Computed values

formula  case  method  remark  result
p(2×2) asymmetric-dimer reconstruction of clean Si(100)  -  HSE06 ΔSCF on r2SCAN+rVV10 geometries  -  BE(Si 2p3/2) relative to E_vac for interior atoms ~4 Å beneath the surface (single-line experimental calibration) 104.29 eV
bare Pnma-NiSi(010) (shortest cell edge along b)  surface Si atom (bonded to 4 Ni and Si, and to O of the adsorbate; 0.2 Å above the adsorbate-free surface's top heavy atom) beside intact adsorbed OH, coverage 0.89 per nm²  r2SCAN ΔSCF on r2SCAN+rVV10 geometries  its lab check passed, but had no case like this; the thin slab distorts; the surface is metastable, as it has a lower form  Si 2p3/2 core-electron binding energy (CEBE) from EF on a scale anchored to one measured line 99.81 eV; Si 2p3/2 binding energy shift relative to the substrate peak 0.25 eV; Si 2p3/2 BE shift from the substrate line (initial-state part only) -0.02 eV; relaxation contribution to the Si 2p3/2 chemical shift with respect to the substrate peak 0.27 eV
amorphous SiO₂ after drying, with 1.4 free OH/nm² and exposed, strained Si centers  surface Si atom (bonded to H and 3 O; 1.4 Å below the adsorbate-free surface's top heavy atom) beside reacted SiH3(NiPr2) (split into C6H16NSi (on O) and H (on Si)), coverage 0.69 per nm²  HSE06 ΔSCF on r2SCAN+rVV10 geometries  its lab check passed, but had no case like this; one small patch, and a learned potential made the glass; the surface is metastable, as it has a lower form; other products may be lower  Si 2p3/2 BE (vs. E_vac of the adsorbate-free surface, one-point calibration to experiment) 108.50 eV; Si 2p3/2 binding energy shift relative to the substrate peak -0.35 eV
clean CoSi₂(111) with the surface stacking sequence Si/Co/Si  surface Si atom (bonded to 3 Co and 3 Si, and to N of the adsorbate; level with the adsorbate-free surface's top heavy atom) beside intact adsorbed HNEt2, coverage 0.91 per nm²  RPBE ΔSCF on r2SCAN+rVV10 geometries  its lab check passed, but had no case like this  Si 2p3/2 core-electron binding energy (CEBE) from EF on a scale anchored to one measured line 99.53 eV; Si 2p3/2 binding energy shift relative to the substrate peak 0.03 eV